Computed values

r²SCAN predicts that bismuth in fcc copper at the (111)/($\bar{1}$$\bar{1}$5)[1$\bar{1}$0] asymmetric tilt boundary (Σ = 9) (solute on the Cu site 1.4 Å away from the interface plane, boundary area of 1.00 nm² per solute atom) (remark: this method missed its lab check) has a segregation energy from substitutional solution in bulk copper (negative when the solute is bound) of -0.69 eV.